DFT results

non-crystalline InGaZnO₄ formed by cooling at 3 kelvin per picosecond, O atom (bonded to 1 In and 2 Ga; 2.59 Å from the defect) at interstitial H (charge +1; as a hydroxyl; nearest metals Zn at 2.3 Å, Ga at 2.4 Å, In at 2.5 Å, In at 2.8 Å and Zn at 3.0 Å)
functional: r2SCAN
remark: such values missed their lab check; a learned potential made the glass; includes a lasting rearrangement of the glass
quadrupole coupling C_Q of ¹⁷O: 5.78 MHz
field-gradient asymmetry η: 0.50